Task: estimate the r²SCAN result for monoclinic Ce2Ni5B4 (C2/m).
Answer: V/N 12.2 Å^3/atom

Q: What does r²SCAN give for rhombohedral BiScO3 (R3m)?
A: The energy separation between the two highest valence bands is 0.58 eV.

Task: estimate the r²SCAN result for orthorhombic Sr3Ir8B6 (Fmmm).
Answer: perceptual lightness L* 74, a* 1, CIELAB b* 4 and CIELAB chroma C* 4

Task: estimate the r2SCAN + SOC result for MoSeBr (F-43m).
Answer: r²SCAN energy gap with spin-orbit interaction 0.95 eV